Computed values

| formula | space group | functional | result |
|---|---|---|---|
| rhombohedral HfH2S | R3m, #160 | r²SCAN | nearest neighbours (Hf–H) 2.00 Å; nearest neighbours (H–H) 2.03 Å; nearest neighbours (H–S) 2.46 Å |
| tetragonal AgAu4Zn3 | P4/mmm, #123 | r²SCAN | electrons per atom (filled shells, Ag 4d) 9.9; band centre from the Fermi level (filled shells, Ag 4d) -4.89 eV; electrons per atom (filled shells, Au 5d) 9.8; band centre from the Fermi level (filled shells, Au 5d) -4.93 eV; electrons per atom (filled shells, Zn 3d) 10; band centre from the Fermi level (filled shells, Zn 3d) -7.84 eV |
| monoclinic La3Y2Co2 | C2/m, #12 | r²SCAN | mean spins within spheres (Co) 1.36 μB |
| monoclinic NiZr4(PO4)6 | Pc, #7 | HSE06 | calculated band gap 4.7 eV |